Calculated properties

formula & symmetry & system & theory & density of states within about 0.2 eV of the Fermi level [states/eV per atom] \\
\hline
Al$_4$CuNiW$_2$ & P4/mmm, no. 123 & under biaxial strain of -0.8% in the (001) plane & WC & 0.899 \\